Compound & Space group & Case & Functional & Density of states within about 0.2 eV of the Fermi level [states/eV per atom] \\
\hline
HfTiSe2Te2 & Pm & sheet, 1 layer & r²SCAN+D3(BJ) & 0.302 \\